Calculations on a (110)-oriented B1 PbS surface with r²SCAN yield a surface energy γ of 0.30 J/m^2.
Calculations on Ba2Si5N8 (Pmn21, No. 31) with r²SCAN yield a volume of 12.6 Å³/atom.
With HSE06 with independent particles, we obtain for kesterite Ag2ZnSiS4 a HSE06 Abbe number of 16.7, an electronic contribution to the relative permittivity from HSE06 bands at the independent-particle level of 5.38 and a linear absorption coefficient at a wavelength of 248 nm from HSE06 hybrid-functional bands of 41.71 per μm.
Calculations on Cu2CdSiTe2S2 (C2, No. 5) with strained cells' stresses (r2SCAN) yield a P-wave modulus (AMSET input) of 101 GPa.
Calculations on Ta4Ni3 (P6/mmm, No. 191) with G0W0@r2SCAN yield a G0W0 electron lifetime at 2 eV of 6.4 fs, a G0W0 electron inelastic mean free path at 2 eV of 1.9 nm, a G0W0 electron inelastic mean free path at 5 eV of 0.7 nm, a G0W0 hole lifetime at 2 eV of 4.8 fs and an inelastic mean free path (IMFP) of 2 eV holes from G₀W₀ of 0.9 nm.
With r²SCAN, we obtain for the (001) surface of VMn2B4 (Immm) an E_vac − E_F of 3.48 eV.
Calculations on MoGe2 (Pnma) with r²SCAN (remark: only rough, in a semimetal) yield an intermediate-to-maximum principal plasma frequency ratio of 0.99.
Calculations on La2RhAu (P21/m, No. 11) with r²SCAN yield a bulk modulus B of 70 GPa.